| Compound | Symmetry | Case | Functional | Remark | Highest Γ-point phonon frequency [cm⁻¹] |
|---|---|---|---|---|---|
| SrNaP | P-62m, no. 189 | ε_biax = -1% in the (0001) plane | DFT-PBE | without LO-TO splitting | 239 |